Calculated properties

Crystal; Case; Theory; Remark; Retarding force on the leaving fragment at 330.32 fs [eV/Å]; Retarding force on the leaving fragment at 363.22 fs [eV/Å]
initially bare amorphous HfO2, then modified (O replaced by 2 F: 10.0 per nm²); recoil ejection of HfF from the surface, kick along the outward normal to the group HfF as a whole with ligands that it shared with its neighbours, which has 3 Hf-O, 2 Hf-F and 1 F-Hf bonds to the surface and whose Hf lies 3.39 Å below the highest atom, 1.19 nm² cell at 0 K, one trajectory after a recoil of 18.36 eV, the departing fragment being the kicked atoms with any ligands that hung on them, less any that have broken away; r²SCAN molecular dynamics; "may be off, as the trajectory didn't conserve energy well; a learned potential made the glass"; -0.10; 1.61